Simulation summary

compound, symmetry, system, functional, magnetization M [μB per atom]
Ca₃CrN₃(001) surface, Cmcm, thickness t = 10.0 Å, PBEsol, 0.14